Computed values

Crystal & Space group & Case & Theory & Remark & Result \\
\hline
YPd & Cmcm & - & DFT (r2SCAN) & - & density of states within about 0.2 eV of the Fermi level 0.651 states/eV per atom; mean Fermi velocity 4.958 10⁵ m/s \\
Mg3GaN & Pm-3m & - & DFT (PBEsol) & - & density of states within about 0.2 eV of the Fermi level 0.309 states/eV per atom; shear modulus (Hill average) 54.52 GPa; Young's modulus (Hill average) 132.7 GPa; elastic constant C11 136.2 GPa; elastic constant C12 49.10 GPa; elastic constant C44 63.36 GPa \\
HfTi3Mo2Pt2 & I4mm & +2.4% (110) biaxial strain & DFT (r2SCAN) & - & density of states within about 0.2 eV of the Fermi level 0.596 states/eV per atom; energy relative to the unstrained cell 14.76 meV/atom; mean in-plane stress, positive in tension 6.199 GPa \\
PbRhCl6 & R-3m & - & DFT (r2SCAN) & - & density of states within about 0.2 eV of the Fermi level 0.467 states/eV per atom; elastic constant C11 6.21 GPa; elastic constant C12 2.43 GPa; elastic constant C13 7.03 GPa; elastic constant C33 72.46 GPa; elastic constant C44 5.24 GPa \\
ScZrRuCo & P4mm & -1.2% (100) biaxial strain & hybrid DFT (HSE06) & - & density of states within about 0.2 eV of the Fermi level 0.259 states/eV per atom; energy relative to the unstrained cell 2.365 meV/atom; mean in-plane stress, positive in tension -3.599 GPa \\
W3VSi4 & Pmmm & - & hybrid DFT (HSE06) & - & density of states within about 0.2 eV of the Fermi level 0.459 states/eV per atom \\
TiPtS2Se2 & P-3m1 & - & HSE06+D3(BJ) & - & density of states within about 0.2 eV of the Fermi level 0.119 states/eV per atom \\
In2GaTe2Se & P-3m1 & (11-20) in-plane biaxial strain of +3%, no out-of-plane cell relaxation & DFT (PBEsol) & doubtful & density of states within about 0.2 eV of the Fermi level 0.436 states/eV per atom \\
BiCuO4 & Cmmm & - & hybrid DFT (HSE06) & - & density of states within about 0.2 eV of the Fermi level 0.215 states/eV per atom \\
Ba2Mg3Al & R-3m & - & OFR2 & - & density of states within about 0.2 eV of the Fermi level 0.836 states/eV per atom \\
Sn3Se4Te2 & P-3m1 & -1.6% uniaxial strain along [11-20] & r2SCAN+D3(BJ) & - & density of states within about 0.2 eV of the Fermi level 0.168 states/eV per atom; energy relative to the unstrained cell 1.509 meV/atom; uniaxial stress, positive in tension -1.091 GPa \\
Y4CSeS2 & P2/m & - & MS-PBEl & - & density of states within about 0.2 eV of the Fermi level 0.280 states/eV per atom \\
ZrHfRu2 & P4/mmm & - & TM & - & density of states within about 0.2 eV of the Fermi level 0.230 states/eV per atom; mean Fermi velocity 5.752 10⁵ m/s \\
MgHf2Au3 & P4/mmm & - & mBEEF & - & density of states within about 0.2 eV of the Fermi level 0.724 states/eV per atom \\
InGa3PSb3 & P3m1 & uniaxially strained by -3% along [1-100] & r2SCAN+rVV10 & - & density of states within about 0.2 eV of the Fermi level 0.074 states/eV per atom; energy relative to the unstrained cell 6.326 meV/atom; uniaxial stress, positive in tension -2.401 GPa \\
AgAl5 & P1 & - & DFT-LDA & doubtful & density of states within about 0.2 eV of the Fermi level 0.369 states/eV per atom \\
NaAu3SnTe4 & P-43m & - & MS1 & doubtful & density of states within about 0.2 eV of the Fermi level 0.486 states/eV per atom \\
Lu2AuO2 & I4/mmm & - & optB88-vdW & - & density of states within about 0.2 eV of the Fermi level 0.186 states/eV per atom \\
MgZr3N & Pmmm & (100) in-plane biaxial strain of -3.6%, no out-of-plane cell relaxation & DFT (PBEsol) & - & density of states within about 0.2 eV of the Fermi level 0.536 states/eV per atom; energy relative to the unstrained cell 44.99 meV/atom; mean in-plane stress, positive in tension -11.85 GPa \\
CrB-type TaB & - & - & MS0 & - & density of states within about 0.2 eV of the Fermi level 0.203 states/eV per atom; mean Fermi velocity 6.880 10⁵ m/s \\
SrNiMn2 & R3m & - & DFT (PBEsol) & not the ground state & density of states within about 0.2 eV of the Fermi level 1.245 states/eV per atom; mean Fermi velocity 1.515 10⁵ m/s; spin polarisation near the Fermi level -44.35 %; shear modulus (Hill average) 27.02 GPa; Young's modulus (Hill average) 69.66 GPa; elastic constant C11 116.0 GPa \\
Sc4PAsBi2 & P2/m & - & DFT-LDA & - & density of states within about 0.2 eV of the Fermi level 0.295 states/eV per atom \\
MoRh2Cu & Pmmm & - & DFT (r2SCAN) & - & density of states within about 0.2 eV of the Fermi level 0.574 states/eV per atom; mean Fermi velocity 5.584 10⁵ m/s; Drude plasma energy (mean over directions) 6.332 eV; resistivity times mean free path, ρλ (mean over directions) 7.702 10⁻¹⁶ Ω m² \\
Ru2IrSi3 & P4/mmm & - & MS2 & - & density of states within about 0.2 eV of the Fermi level 0.452 states/eV per atom \\
BaLaAu2As2 & P-3m1 & using the BaLaNi2As2 cell parameters & hybrid DFT (HSE06) & - & density of states within about 0.2 eV of the Fermi level 0.261 states/eV per atom \\
TaO & R-3m & - & SCAN & - & density of states within about 0.2 eV of the Fermi level 0.399 states/eV per atom; mean Fermi velocity 8.225 10⁵ m/s \\
YCu4Ag & F-43m & using the YPd4Ag cell parameters & hybrid DFT (HSE06) & - & density of states within about 0.2 eV of the Fermi level 0.538 states/eV per atom \\
CrGeS2 & R-3m & - & DFT (r2SCAN) & not the ground state & density of states within about 0.2 eV of the Fermi level 0.475 states/eV per atom; mean Fermi velocity 3.675 10⁵ m/s; spin polarisation near the Fermi level 68.09 %; largest spin moment on one atom 2.788 μB \\
LaZnAuAg & R3m & - & DFT (r2SCAN) & - & density of states within about 0.2 eV of the Fermi level 0.679 states/eV per atom; mean Fermi velocity 4.761 10⁵ m/s; Drude plasma energy (mean over directions) 4.875 eV; Drude plasma energy (in the basal plane) 5.566 eV; Drude plasma energy (along c) 3.059 eV; resistivity times mean free path, ρλ (mean over directions) 12.06 10⁻¹⁶ Ω m² \\
Ti2InC & P6_3/mmc & uniaxially strained by -2.25% along [0001] & r2SCAN+SOC & - & density of states within about 0.2 eV of the Fermi level 0.291 states/eV per atom; energy relative to the unstrained cell 6.180 meV/atom; uniaxial stress, positive in tension -5.902 GPa \\
AuSn2Sb & R-3m & - & WC & - & density of states within about 0.2 eV of the Fermi level 0.442 states/eV per atom; mean Fermi velocity 9.608 10⁵ m/s \\
SrBaCu2As2 & P-3m1 & - & WC & - & density of states within about 0.2 eV of the Fermi level 0.115 states/eV per atom \\